Calculations on neutral antisite Mg on the Zn sublattice (MgZn) (site 3 of 4) in ordered Mg0.125Zn0.875O in No. 38 (relative to the pure elements, supercell of 32 atoms) with LDA (remark: doubtful: it includes the strain energy of another functional's geometry) yield a defect formation energy of -2.17 eV.
Calculations on neutral antisite Ge on the Sn sublattice (GeSn) (4-fold site) in Sn2Si3C2Ge3 in No. 8 (relative to the pure elements, supercell of 30 atoms) with GGA-PBE (remark: doubtful: it includes the strain energy of another functional's geometry) yield a defect formation energy of -1.08 eV.
Calculations on the (010) surface plane of PdPtSi2 in No. 26 (thickness t = 6.1 Å) with LDA yield a density of states within about 0.2 eV of the Fermi level of 0.465 states/eV per atom.
With LDA, we obtain for CoMn7La4Ge4 in No. 160 a calculated band gap of 0.00 eV.